Computed values

DFT (r2SCAN) predicts that interstitial H in IrO2 (P42/mnm) (most stable site, H next to 1 O) has a nearest H–O separation of 0.99 angstrom and a shortest distance from H to any O site of the undistorted host lattice of 1.27 angstrom.